Calculated properties

Formula & Symmetry & Case & Method & Largest principal value of the r2SCAN BTE lattice thermal conductivity tensor at 300 K [W/(m·K)] & κ$_{L}$ (avg., isotopically pure, 300 K, r2SCAN-BTE) [W/(m·K)] & Four-phonon contribution to the total scattering rate of heat-carrying phonons at 300 K (BTE, r2SCAN) [%] & Phonon mean free path at 50% cumulative lattice thermal conductivity at 300 K (BTE, r2SCAN) [nm] & r2SCAN phonon thermal conductivity in the a direction at 300 K from Boltzmann transport theory [W/(m·K)] & Phonon thermal conductivity along b at 300 K from r²SCAN Boltzmann transport calculations [W/(m·K)] \\
\hline
K$_{2}$HgZn$_{2}$SiTe$_{6}$ & C2/c, monoclinic & temperature: 300 & r2SCAN meta-GGA & 0.34 & 0.29 & 18.3 & 16.0 & 0.34 & 0.32 \\